DFT results

- surface reaction RuH2(PF3)4_ads → RuH2(PF3)3_ads + PF3_ads on Ru(0001) with an O precoverage of 7.5 × 10¹⁴ atoms/cm², 1.59 nm² cell: rev-vdW-DF2 (remark: this method missed its lab check on clean surfaces' barriers; an earlier saddle may be higher; further bonds break past the saddle) apparent activation barrier, referenced to the gas-phase reactant -0.83 eV